LiSbO3 (space group R-3) (on the lattice of LiBiO3) was studied in PBEsol, where its direction-averaged hole mass m<sub>h</sub> (harmonic mean) equals 3.829 m₀. Within vdW-DF-C09, tetragonal Cs<sub>2</sub>FCl (space group P4/mbm) is found to have a direction-averaged hole mass m<sub>h</sub> (harmonic mean) of 1.216 m₀, an arithmetic mean of the Voigt and Reuss shear moduli of 12.17 GPa, a Young's modulus (Voigt–Reuss–Hill average) of 31.16 GPa, an elastic constant C<sub>11</sub> of 41.58 GPa and an elastic constant C<sub>12</sub> of 13.55 GPa. Within revPBE+D3, tetragonal RbKBrI (space group P4/mmm) ((001) in-plane biaxial strain of +1.2%) is found to have a direction-averaged hole mass m<sub>h</sub> (harmonic mean) of 1.555 m₀, an energy relative to the unstrained structure of 0.881 meV atom⁻¹ and an average in-plane stress (σ<sub>xx</sub> + σ<sub>yy</sub>)/2 (tensile > 0) of 0.312 GPa. Within SCAN, trigonal BaTiCO (space group P3m1) is found to have a direction-averaged hole mass m<sub>h</sub> (harmonic mean) of 2.116 m₀. CaPbZrHfO6 (space group I-4) was studied in PBEsol, where its direction-averaged hole mass m<sub>h</sub> (harmonic mean) equals 1.220 m₀. Within PBE, trigonal Cd<sub>2</sub>BeS<sub>2</sub>Se (space group P3m1) is found to have a direction-averaged hole mass m<sub>h</sub> (harmonic mean) of 0.364 m₀, an arithmetic mean of the Voigt and Reuss shear moduli of 14.63 GPa, a Young's modulus (Voigt–Reuss–Hill average) of 40.33 GPa, an elastic constant C<sub>11</sub> of 64.55 GPa and an elastic constant C<sub>12</sub> of 47.71 GPa. Within WC, tetragonal Ag<sub>2</sub>AlGaTe<sub>4</sub> (space group I-4) is found to have a direction-averaged hole mass m<sub>h</sub> (harmonic mean) of 0.163 m₀. monoclinic ScTaO<sub>4</sub> (scandium orthotantalate) (space group P2<sub>1</sub>/c) (-3.6% (001) biaxial strain, out-of-plane dimension fixed) was studied in PBE (remark: doubtful), where its direction-averaged hole mass m<sub>h</sub> (harmonic mean) equals 1.436 m₀ and its energy relative to the unstrained structure equals 43.46 meV atom⁻¹. orthorhombic CrAlO<sub>2</sub>Cl<sub>2</sub> (space group Pmm2) (-1.5% axial strain in the [010] direction) was studied in LDA+U (remark: doubtful), where its direction-averaged hole mass m<sub>h</sub> (harmonic mean) equals 1.032 m₀. A two-dimensional structure of CdPbO<sub>2</sub> (+1% equibiaxial in-plane strain) was studied in PBEsol, where its direction-averaged hole mass m<sub>h</sub> (harmonic mean) equals 0.554 m₀, its energy relative to the unstrained structure equals 1.463 meV atom⁻¹ and its avg. in-plane σ<sub>2D</sub> (tension > 0) equals 0.594 N/m. Within revPBE, BaHfO2S (space group P4mm) (remark: doubtful) is found to have a direction-averaged hole mass m<sub>h</sub> (harmonic mean) of 1.034 m₀. hexagonal BiNbC<sub>2</sub> (space group P6<sub>3</sub>mc) was studied in r²SCAN+D3(BJ)-ATM, where its direction-averaged hole mass m<sub>h</sub> (harmonic mean) equals 0.457 m₀. Within PBE, rhombohedral Tl<sub>3</sub>SbTe<sub>3</sub> (space group R3m) (applied [1-100]–[0001] shear of +1.5%) is found to have a direction-averaged hole mass m<sub>h</sub> (harmonic mean) of 0.551 m₀, an energy relative to the unstrained structure of 0.100 meV atom⁻¹ and a τ<sub>shear</sub> of 0.061 GPa. Within PBEsol, trigonal MgZnO<sub>2</sub> (space group P3m1) is found to have a direction-averaged hole mass m<sub>h</sub> (harmonic mean) of 1.015 m₀. rhombohedral InGaZnO<sub>4</sub> (indium gallium zinc oxide) (space group R3m) ((0001) in-plane biaxial strain of +1%) was studied in PBEsol (remark: doubtful), where its direction-averaged hole mass m<sub>h</sub> (harmonic mean) equals 1.003 m₀. Within GLLB-SC, orthorhombic AgGaSeS (space group I2<sub>1</sub>2<sub>1</sub>2<sub>1</sub>) ((001) in-plane biaxial strain of -3%) is found to have a direction-averaged hole mass m<sub>h</sub> (harmonic mean) of 0.335 m₀. Within vdW-DF-C09, Mo2Se3Te (space group P3m1) is found to have a direction-averaged hole mass m<sub>h</sub> (harmonic mean) of 1.118 m₀. MoTe4Br (space group P-1) (at 1 GPa) was studied in r²SCAN+D3(BJ) (remark: doubtful), where its direction-averaged hole mass m<sub>h</sub> (harmonic mean) equals 0.848 m₀. Within PBE+D3(BJ), tetragonal PbZnO<sub>2</sub> (space group P4/nmm) is found to have a direction-averaged hole mass m<sub>h</sub> (harmonic mean) of 0.768 m₀. Within r²SCAN, SbAl5P3As3 (space group Cm) is found to have a direction-averaged hole mass m<sub>h</sub> (harmonic mean) of 0.420 m₀. Within r²SCAN, Al2BN3 (space group P63mc) (at 12 GPa) is found to have a direction-averaged hole mass m<sub>h</sub> (harmonic mean) of 0.890 m₀. A sheet of InGaS2 was studied in GLLB-SC (remark: doubtful), where its direction-averaged hole mass m<sub>h</sub> (harmonic mean) equals 5.547 m₀. Within PBEsol, TiSiO4 (space group F-43m) (remark: doubtful) is found to have a direction-averaged hole mass m<sub>h</sub> (harmonic mean) of 1.614 m₀. monoclinic Ga<sub>2</sub>AlN<sub>3</sub> (space group Cc) (-3% (001) biaxial strain, out-of-plane dimension fixed) was studied in vdW-DF-cx, where its direction-averaged hole mass m<sub>h</sub> (harmonic mean) equals 0.519 m₀.